Simulation summary

Q: What does r2SCAN+rVV10 on rev-vdW-DF2 geometries give for an ordered monolayer of the thiol C8H18S (R-SH → RS* + ½ H2, R = octyl) on (111) face of bare platinum (5 molecules per nm², 1 per cell) (remark: this kind of calculation missed its lab check; such changes were mostly too negative)?
A: The overlayer-induced change in work function ΔW is -2.34 eV.

Q: What does transition-state theory with Eckart tunneling on ωB97M-V//ωB97X-D3(BJ) give for the gas-phase insertion pathway from SnCl$_{4}$ + SiF$_{2}$ to Sn(SiClF$_{2}$)Cl$_{3}$ (remark: this method missed its lab check on rates; may be far slower at low pressure)?
A: The log10 k$_{HPL}$ at 100 °C (k in cm³/molecule/s) is -16.7, the log10 k$_{HPL}$ at 200 °C (k in cm³/molecule/s) is -16.2, the log10 k$_{HPL}$ at 300 °C (k in cm³/molecule/s) is -15.8 and the log10 k$_{HPL}$ at 400 °C (k in cm³/molecule/s) is -15.5.

Q: What does r2SCAN give for a complex of interstitial H and an In substitutional in diamond cubic silicon (charge 0, C1 but nearly Cs symmetry, atom: the defect's H, with 1 Si and 1 In as neighbours)?
A: The largest wavenumber from the one-atom partial Hessian (rest of the lattice frozen) is 2246 1/cm, the Einstein-oscillator wavenumber ν̃_E for one atom vibrating along its second-stiffest axis in an otherwise rigid lattice is 626 1/cm and the ν̃_E (softest axis, all other atoms fixed) is 310 1/cm.

Task: estimate the HISS result for oxygen-vacancy–hydrogen complex near the interface of an amorphous HfO$_{2}$ film on amorphous InGaZnO$_{4}$ (1.1 Å into the amorphous HfO2 from interface 1) (remark: one site in one model; includes a wider rearrangement of the stack; not checked against measurements).
Answer: dissociation energy for release of a free H atom, defect charge q = +1 in both initial and final states 4.62 eV

Q: What does r2SCAN give for Ca5Pd6Ge6 in Im-3m (r2SCAN structure)?
A: The ρλ at constant λ is 21.2 ×10⁻¹⁶ Ω m².

Task: estimate the r2SCAN-D4//ωB97X-D3(BJ) result for dissociative ionization of gas-phase MnI(CO)4 by electron impact to give Mn(CO)4⁺ + I + 2e⁻ (remark: not checked against measurements; a ground state's spin is unsure).
Answer: thermodynamic energy threshold E$_{thr}$ at 0 K 10.70 eV

Task: estimate the ωB97M-V//r2SCAN+rVV10 result for NH3 adsorbed on chlorinated α-Al2O3(0001), with 5.1 terminal Cl and 5.1 bridging OH per nm² (coverage 0.73 per nm², reacted: NH4 (with H from the surface, unbound)) (remark: not checked against measurements; other products may be lower).
Answer: reactive adsorption energy relative to the gas-phase molecule (negative = exothermic) -1.66 eV

Q: What does LC-ωPBE-D3(BJ)/SMD//B3LYP-D4 give for the aqueous-phase F⁻ attack that cleaves the Si–N bond of the SiN_x model cluster Si(NH$_{2}$)$_{2}$F-NHSiH$_{3}$ (2 further explicit waters, etchant at 1 mol/L, a second alternative to the lowest path found, associative path) (remark: this method missed its lab check; ωB97M-V's Si-N barriers are far below those from measured etch rates)?
A: The free energy of activation ΔG$_{act}$ (25 °C, max. rise from reactants or any prior minimum) is 80.9 kJ mol⁻¹.

Q: What does r2SCAN give for a free-standing 1.21 nm thick (110) film of Rh in Fm-3m (9 atomic layers, 300 K, current along [001]) (remark: not checked against measurements; magnetic here, unlike the bulk, perhaps spuriously; functionals differ widely on its moments)?
A: The ballistic-limit G/W is 22.7 G₀/nm, the Sharvin conductance per unit area is 1.45 ×10¹⁵ S/m², the specific ballistic conductance (G/A) divided by its bulk value is 0.612, the σ/σ$_{bulk}$ (same constant τ) is 0.440 and the majority-spin fraction of the ballistic conductance is 61 %.

Task: estimate the scalar-relativistic r2SCAN result for an isolated pair of neutral Tc and Bi atoms (lowest electronic state found, relative to the separate atoms) (remark: not checked against measurements; r2SCAN's free Tc atom has a configuration that isn't the lowest in CCSD(T); lacks spin-orbit coupling, which matters here).
Answer: interaction energy at a separation of 2 Å 2.297 eV, interaction energy at a separation of 2.2 Å -0.754 eV and interaction energy at a separation of 2.4 Å -1.867 eV

Q: What does r2SCAN+rVV10//PBE0-D3(BJ) give for the gas-phase reaction CO2 → CO + O (remark: not checked against measurements)?
A: The reaction enthalpy Δ$_{r}$H at T = 298 K is 572.3 kJ mol⁻¹.

Task: estimate the RPBE + defect scattering theory result for a Te substitutional in molybdenum in Im$\bar{3}$m.
Answer: residual resistivity per atomic percent in the dilute limit 6.66 μΩ cm per at.%

Q: What does r2SCAN-D4/SMD//B3LYP-D4 with no outer waters give for the aqueous conversion of [MoO3F2(H2O)]²⁻ (distorted octahedral, singlet) to [MoO2F2(OH)2]²⁻ (octahedral, singlet) (balanced by liquid water) (remark: not checked against measurements)?
A: The ΔG°(25 °C) is 7.4 kJ mol⁻¹.

Task: estimate the RPBE//rev-vdW-DF2 result for the elementary step cyclo[C(CH$_{2}$CH$_{3}$)CH$_{2}$CH$_{2}$CH$_{2}$CH$_{2}$CH]* → cyclo[C(CH$_{2}$CH$_{3}$)CH$_{2}$CH$_{2}$CH$_{2}$CHCH]* + H* on the Ru(10$\bar{1}$1) surface (remark: the reactant is unbound in this method, so this means little).
Answer: E$_{a}$ from the adsorbed reactant 0.25 eV

Task: estimate the PBEsol result for w-Zn$_{0.67}$Mg$_{0.33}$O containing uncompensated V_O at 6.25% of the O sites (stress-free, one quasi-random Zn32Mg16O45 cell) (remark: not checked against measurements).
Answer: longitudinal bulk acoustic wave velocity along the c axis, open circuit 6.25 km/s

Task: estimate the r2SCAN result for the (31$\bar{4}$0) 180° domain wall in wurtzite AlP (an IDB* with a kink every 3½ cells, whose step moves those kinks, at -3% biaxial strain across the polar axis) (remark: not checked against measurements).
Answer: σ$_{DW}$ 274.6 mJ/m², areal energy barrier for rigid domain-wall motion by one step 143.7 mJ/m² and polarization change across the domain wall 197.1 μC/cm²

Q: What does rev-vdW-DF2//r2SCAN+rVV10 give for the reaction Mg* + 2 Cl* + 2 CH3OH(g) → Mg vacancy + Mg(OCH3)2(g) + 2 HCl(g) at a top Mg atom (originally bonded to 5 Cl) on MgCl$_{2}$(10$\bar{1}$4) (1.56 nm² cell) (remark: r2SCAN+rVV10 missed its lab check on which materials etch)?
A: The overall reaction energy per removed atom is 4.69 eV.

Q: What does transition-state theory on PBE0-D3(BJ) give for the gas-phase reaction InEt3 + NH3 → InEt2(NH2) + C2H6 (remark: not checked against measurements; the barrier from the reactants' complex may be much higher)?
A: The log10 k$_{eff}$ (s⁻¹) per molecule at 100 Pa co-reactant pressure and 200 °C is -3.9, the log10 k$_{eff}$ (s⁻¹) per molecule at 100 Pa co-reactant pressure and 300 °C is -2.8 and the log10 k$_{eff}$ (s⁻¹) per molecule at 100 Pa co-reactant pressure and 400 °C is -2.0.

Q: What does r2SCAN give for an O atom (bonded to 1 In and 3 Zn; 2.70 Å from the defect) at interstitial H (charge -1; as H on metal; nearest metals Ga at 1.7 Å, Zn at 1.8 Å, Ga at 2.9 Å, Zn at 2.9 Å and Ga at 3.2 Å) in InGaZnO$_{4}$ in the amorphous phase (remark: not checked against measurements; a learned potential made the glass; usually not the lowest form at this charge; without the cell's charged background, about 0.2 eV higher per unit of positive charge; with the core hole its sign may differ)?
A: The initial-state O 1s core-level binding energy shift relative to the O average in the defect-free film is -0.30 eV and the O 1s BE shift (initial state only, same atom, defective minus pristine) is -0.23 eV.

Task: estimate the ωB97M-V//ωB97X-D3(BJ) result for the gas-phase dissociative ionization e⁻ + BF3(PMe3) → BF3 + PMe3⁺ + 2 e⁻ (remark: not checked against measurements).
Answer: thermodynamic energy threshold E$_{thr}$ at 0 K 8.44 eV

Task: estimate the r2SCAN+rVV10 result for the reaction HF(g) → HF(surface, split or whole) on HF-adsorbed fluorinated rutile TiO$_{2}$(110) (rearranged, terminal + bridging F, 5.2 HF/nm²) (1.15 nm² cell) (remark: not checked against measurements; a rebuilt layer, which a real surface needn't reach; sensitive to the slab's thickness).
Answer: average reaction energy from zero to this coverage -1.01 eV and mean reaction energy between 3.5 nm⁻² and this coverage -1.12 eV

Q: What does r2SCAN give for an In atom (bonded to 6 O; 3.84 Å from the defect) at an O vacancy holding one H (charge -1; as H on metal; the missing O was bonded to 4 In; nearest metals In at 2.2 Å, In at 2.2 Å, In at 2.2 Å, In at 2.3 Å and In at 3.6 Å) in amorphous indium gallium zinc oxide with an atomic ratio of In:Ga:Zn = 10:1:1 (remark: not checked against measurements; a learned potential made the glass; it may ionize in a larger cell; metals trap two of the electrons, and in HSE06 such forms are almost never as stable as charge +1; without the cell's charged background, about 0.2 eV higher per unit of positive charge; with the core hole its sign may differ)?
A: The initial-state In 1s core-level binding energy shift relative to the In average in the defect-free film is -0.04 eV and the In 1s BE shift (initial state only, same atom, defective minus pristine) is -0.06 eV.

Task: estimate the r2SCAN+rVV10 result for one CH4 molecule in amorphous organosilica (SiCOH) with a quarter of its siloxane linkages replaced by Si-CH$_{2}$-Si (represented by Si$_{32}$C$_{16}$O$_{48}$H$_{32}$) (at one cell's lowest site, centred 2.9 Å from the nearest atom of the undisturbed glass, closest contact H to H 2.57 Å, at rest) (remark: the glass is a bond-switching model).
Answer: harmonic vibrational frequency of the guest's highest mode with the glass atoms frozen 3120 1/cm, rigid-host harmonic frequency ω of guest mode 2 (in descending order of frequency) 3120 1/cm, ω$_{harm}$ of the guest (3rd highest mode, fixed host) 3110 1/cm, 4th highest harmonic frequency of the guest (host atoms fixed) 3000 1/cm, 5th highest harmonic frequency of the guest (host atoms fixed) 1550 1/cm and 6th highest harmonic frequency of the guest (host atoms fixed) 1540 1/cm

Q: What does LDA give for cubic zinc-blende GaN with 16.7% of the cations substituted by B (stress-free, one quasi-random Ga40B8N48 cell) (remark: not checked against measurements)?
A: The a lattice parameter is 4.311 Å.